Computed values

- Sc2GeHfO7 in Cm, monoclinic, +1% equibiaxial strain in (001): r²SCAN hole conductivity effective mass (directional harmonic mean) 3.167 m_0, strain energy 1.726 meV/atom, avg. in-plane stress (+ = tension) 2.251 GPa
- ordered Cd0.25Mg0.75O in P3m1, trigonal: GGA-PBE hole conductivity effective mass (directional harmonic mean) 1.209 m_0
- ScBN2 in P3m1, trigonal, fixed InBN2 cell: GGA-PBEsol hole conductivity effective mass (directional harmonic mean) 0.924 m_0
- Al2ZnGeN4 in Pm, monoclinic: GGA-PBEsol hole conductivity effective mass (directional harmonic mean) 0.696 m_0
- cubic BaTiO3 in Pm-3m, -3% biaxial strain in the (001) plane: GGA-PBE (remark: doubtful) hole conductivity effective mass (directional harmonic mean) 1.166 m_0
- ordered Al0.5In0.5GaO3 in R3, rhombohedral, fixed ScInGa2O6 cell: GGA-PBEsol (remark: doubtful) hole conductivity effective mass (directional harmonic mean) 1.769 m_0
- Sn3ZrS7Se in P3m1, trigonal: DFT-LDA (remark: doubtful: the gap is so narrow that the bands may be inverted) hole conductivity effective mass (directional harmonic mean) 0.289 m_0
- intermetallic KMgBi in P4/nmm, tetragonal: r²SCAN (remark: doubtful) hole conductivity effective mass (directional harmonic mean) 0.246 m_0
- magnesium zinc sulfide MgZn2S3 in Pmn2_1, orthorhombic, fixed MgCd2S3 cell: LAK hole conductivity effective mass (directional harmonic mean) 0.606 m_0
- Pb2InNbO6 in Amm2, +1% biaxial strain in the (100) plane: mBJ hole conductivity effective mass (directional harmonic mean) 0.901 m_0
- ordered Ba0.5Sr0.5TiO3 in P4/mmm, tetragonal, ε_biax = -1.5% in the (110) plane, all other strains zero: GLLB-SC hole conductivity effective mass (directional harmonic mean) 1.356 m_0
- rock-salt PbSe in Fm-3m, cubic, +1% equibiaxial strain in (111): GGA-PBE hole conductivity effective mass (directional harmonic mean) 0.137 m_0, strain energy 1.247 meV/atom, avg. in-plane stress (+ = tension) 0.679 GPa [measured: unstrained PbSe (Fm-3m): hole mass 0.34 m_e (300 K)]
- Mg4PI5 in P-62m, hexagonal: GGA-PBE hole conductivity effective mass (directional harmonic mean) 0.956 m_0, arithmetic mean of the Voigt and Reuss shear moduli 7.76 GPa, Hill-averaged Young's modulus 20.79 GPa, elastic tensor component C11 28.86 GPa, elastic tensor component C12 22.89 GPa
- InPS4 in I-4, at 2 GPa: GGA-PBE hole conductivity effective mass (directional harmonic mean) 0.804 m_0
- ordered Cd0.8Zn0.2Te in R3m, rhombohedral: mBJ hole conductivity effective mass (directional harmonic mean) 0.316 m_0
- ordered In0.5Ga0.5AlO3 in Cm, monoclinic, +3% equibiaxial strain in (010): GGA-PBE hole conductivity effective mass (directional harmonic mean) 3.872 m_0
- Ge3N4 in I-43d, cubic: rev-vdW-DF2 (remark: doubtful) hole conductivity effective mass (directional harmonic mean) 1.563 m_0
- ScAlIn2O6 in R3, +1.2% biaxial strain in the (10-10) plane: r²SCAN (remark: doubtful) hole conductivity effective mass (directional harmonic mean) 2.796 m_0
- ordered Hf0.25Zr0.75O2 in I-42m, tetragonal, ε_biax = +1.5% in the (110) plane, all other strains zero: GGA-PBEsol (remark: doubtful) hole conductivity effective mass (directional harmonic mean) 1.233 m_0
- half-Heusler BiCoHf in F-43m, cubic: GGA-PBEsol hole conductivity effective mass (directional harmonic mean) 0.392 m_0, arithmetic mean of the Voigt and Reuss shear moduli 71.92 GPa, Hill-averaged Young's modulus 184.0 GPa, elastic tensor component C11 265.5 GPa, elastic tensor component C12 75.35 GPa
- tetragonal GeO2, under uniaxial strain of -1% in the [001] direction: GGA-PBEsol hole conductivity effective mass (directional harmonic mean) 1.293 m_0, strain energy 1.249 meV/atom, axial stress under uniaxial loading (tensile positive) -4.289 GPa
- Mg2Cd2HgTe5 in R3m: GGA-PBEsol hole conductivity effective mass (directional harmonic mean) 0.142 m_0
- ordered InGa0.5Al0.5O3 in Cm, monoclinic, under uniaxial strain of +0.75% in the [010] direction: DFT-LDA (remark: doubtful) hole conductivity effective mass (directional harmonic mean) 2.034 m_0
- hafnium zirconium oxide HfZr2O6 in P-3m1, trigonal, at a pressure of 4 GPa: optB86b-vdW hole conductivity effective mass (directional harmonic mean) 0.714 m_0